Computed values

GGA-PBEsol run on ordered Sn0.5Ge0.5Si2N4 [Pm, monoclinic] finished: mean electron mass = 0.42 electron masses
GGA-PBE run on molybdenum selenide (MoSe2), freestanding sheet finished: ionization potential = 5.46 eV